Computed values

At the DFT-PBEsol level, CsBrF6 (space group R-3m) shows an elastic stiffness constant C33 of 28.67 GPa, an elastic stiffness constant C44 of 2.75 GPa, a ν (Hill average) of 0.321, a speed of sound (longitudinal, polycrystalline) of 2.428 km s⁻¹, a transverse elastic wave velocity in the polycrystal of 1.247 km s⁻¹ and a Θ_D (elastic) of 157.2 K.
According to HSE12s, TaAu₆Sb (space group P4/mmm) has an elastic stiffness constant C33 of 131.5 GPa, an elastic stiffness constant C44 of 11.42 GPa, a ν (Hill average) of 0.481, a speed of sound (longitudinal, polycrystalline) of 2.873 km s⁻¹, a transverse elastic wave velocity in the polycrystal of 0.555 km s⁻¹ and a Θ_D (elastic) of 71.27 K.
According to rVV10, TaNbTe (space group P4mm) has an elastic stiffness constant C33 of 63.67 GPa, an elastic stiffness constant C44 of 9.69 GPa and a ν (Hill average) of 0.330.
According to vdW-DF-C09, RbLiHfF6 (space group P312) has an elastic stiffness constant C33 of 31.19 GPa, an elastic stiffness constant C44 of 15.11 GPa, a ν (Hill average) of 0.323, a speed of sound (longitudinal, polycrystalline) of 3.230 km s⁻¹, a transverse elastic wave velocity in the polycrystal of 1.651 km s⁻¹ and a Θ_D (elastic) of 214.8 K.